{"compound": "Ta4ReP5", "space_group": "I4/m, no. 87", "method": "DFT (r2SCAN)", "formation energy [eV/atom]": -0.30}
{"compound": "SrNi2Si2", "space_group": "I4/mmm, no. 139", "method": "DFT (r2SCAN)", "formation energy [eV/atom]": -0.56}
{"compound": "TlPb2BiO4", "space_group": "P4mm, no. 99", "method": "hybrid DFT (HSE06)", "formation energy [eV/atom]": -0.94}
{"compound": "PbLaO2Cl", "space_group": "C2/m", "method": "DFT (r2SCAN)", "formation energy [eV/atom]": -2.56}
{"compound": "potassium tin trichloride", "space_group": "R3c, no. 161", "method": "r2SCAN+rVV10", "formation energy [eV/atom]": -1.64}
{"compound": "indium telluride chloride", "space_group": "Pm, no. 6", "method": "optB86b-vdW", "formation energy [eV/atom]": -0.71}
{"compound": "DyScCuAg3", "space_group": "P4mm, no. 99", "method": "DFT (r2SCAN)", "formation energy [eV/atom]": -0.26}
{"compound": "BeSn(BO3)F", "space_group": "P3, no. 143", "method": "r2SCAN+rVV10", "formation energy [eV/atom]": -2.52}
{"compound": "HgInSb", "space_group": "P6_3/mmc, no. 194", "method": "r2SCAN+rVV10", "formation energy [eV/atom]": 0.11}
{"compound": "CsBr2F", "space_group": "P4mm, no. 99", "method": "r2SCAN+rVV10", "formation energy [eV/atom]": -1.51}
{"compound": "HfTi2O3N2", "space_group": "Cmcm", "method": "DFT (r2SCAN)", "formation energy [eV/atom]": -2.72}
{"compound": "Sr(PF6)F", "space_group": "P4/nmm, no. 129", "method": "DFT (r2SCAN)", "formation energy [eV/atom]": -3.29}
{"compound": "CuScSe2", "space_group": "P3m1, no. 156", "method": "DFT (r2SCAN)", "formation energy [eV/atom]": -1.28}
{"compound": "RbBaSb", "space_group": "P6_3/mmc, no. 194", "method": "r2SCAN+rVV10", "formation energy [eV/atom]": -1.02}
{"compound": "Tl3AsTe3", "space_group": "P1, no. 1", "method": "r2SCAN+rVV10", "formation energy [eV/atom]": -0.19}
{"compound": "HgZn4Cl6", "space_group": "P222_1, no. 17", "method": "r2SCAN+rVV10", "formation energy [eV/atom]": -1.09}
{"compound": "BaGa4B5", "space_group": "P4/mmm", "method": "DFT (r2SCAN)", "formation energy [eV/atom]": -0.26}
{"compound": "WSi2N4", "space_group": "P6_3/mmc, no. 194", "method": "DFT (r2SCAN)", "formation energy [eV/atom]": -1.11}
{"compound": "CsAuH3", "space_group": "P4_2/mnm, no. 136", "method": "r2SCAN+rVV10", "formation energy [eV/atom]": -0.26}
{"compound": "NaAlSiS4", "space_group": "I-4, no. 82", "method": "DFT (r2SCAN)", "formation energy [eV/atom]": -1.14}
{"compound": "Cu2MnHfS4", "space_group": "Pm, no. 6", "method": "r2SCAN+rVV10", "formation energy [eV/atom]": -1.03}
{"compound": "LuCuSeS", "space_group": "P2_1/m, no. 11", "system": "ISPIN = 1", "method": "r2SCAN+D4", "formation energy [eV/atom]": -1.45}
{"compound": "TaSiTe", "space_group": "P4/nmm, no. 129", "method": "DFT (PBEsol)", "formation energy [eV/atom]": -0.43}
{"compound": "La2LuYSb2", "space_group": "P-4m2, no. 115", "method": "DFT (r2SCAN)", "formation energy [eV/atom]": -1.00}